DFT results

AlN: AlN with 3 N, 1 Sc and 1 Si added, and 2 Al removed, in charge state +1, structure 88b534 by PBEsol => energy from the start -0.10 eV
SiO2: α-quartz with 2 C, 1 N and 1 H added, and 2 Si removed, structure d53af6 by PBEsol => energy from the start -0.23 eV
HfO2: polar orthorhombic HfO2 with 1 La and 2 O added, and 1 Hf removed, in charge state −1, structure 5f8e46 by PBEsol => energy from the start 1.40 eV
Si: the Si(001) surface with 3 Ge added, structure 274d1b by PBEsol => energy from the start -1.14 eV